Ba4CdS5 (R-3m)
functional: r2SCAN+rVV10
net magnetic moment μ: 0.00 μ_B/atom

ZrICl (C2/m)
functional: r2SCAN+rVV10
net magnetic moment μ: 0.00 μ_B/atom

H4 Ti1 V1 (I41/amd)
functional: r2SCAN
net magnetic moment μ: 0.17 μ_B/atom

Pb2AuBr3F2 (Cmcm)
functional: r2SCAN+rVV10
net magnetic moment μ: 0.00 μ_B/atom

Cs1 F4 Mo1 (P4/mmm)
functional: r2SCAN+U
net magnetic moment μ: 0.00 μ_B/atom

La2Cu2O5 (P42/m)
functional: r2SCAN
net magnetic moment μ: 0.00 μ_B/atom

N2 Se1 U2 (P-3m1)
functional: r2SCAN
net magnetic moment μ: 0.00 μ_B/atom

F24 Mg1 Na8 Ni4 Sr3 (P1)
functional: r2SCAN
remark: the magnetic order is undecided
net magnetic moment μ: 0.20 μ_B/atom

F8 Hg2 La1 Na1 (I422)
functional: r2SCAN
net magnetic moment μ: 0.00 μ_B/atom

ordered LaI2.5Br0.5 (Pm)
functional: r2SCAN+rVV10
net magnetic moment μ: 0.00 μ_B/atom

Sb3 Sc3 Ti2 (P63/mcm)
functional: PBEsol
net magnetic moment μ: 0.00 μ_B/atom

Ca1 Co2 Si5 (P4mm)
functional: r2SCAN
net magnetic moment μ: 0.00 μ_B/atom